Calculated properties

orthorhombic TiSi in Cmmm, no. 65 (-2.4% (100) biaxial strain) was studied in PET-OMAD-S (machine-learned potential) (remark: without LO-TO splitting), where its highest optical phonon frequency at Γ equals 392 cm-1.